Computed values

r²SCAN+rVV10 gives the reaction Zn(C2H5)2(g) → ZnC2H5* + C2H5* (dissociative adsorption; ZnC2H5 goes to the N rest atom and C2H5 to the Al adatom) at an adatom and the nearest rest atom (bare Al and bare N) on clean (2×2)-reconstructed AlN(0001̄) with aluminum adatoms (lateral cell area of 1.00 nm²) a Zn-N bond length of the newly formed bond in the product of 1.87 Å and a C-Al bond length of the newly formed bond in the product of 1.96 Å.